First-principles data

| Formula | Symmetry | Theory | Modulus of rigidity [GPa] | E-modulus [GPa] | Poisson's ratio | Mass density [g/cm3] | Bulk modulus [GPa] | Universal elastic anisotropy (AU) |
|---|---|---|---|---|---|---|---|---|
| Cr2CoB2 | P4/mbm | r2SCAN | 179 | 436 | 0.21 | 6.84 | 253 | 0.52 |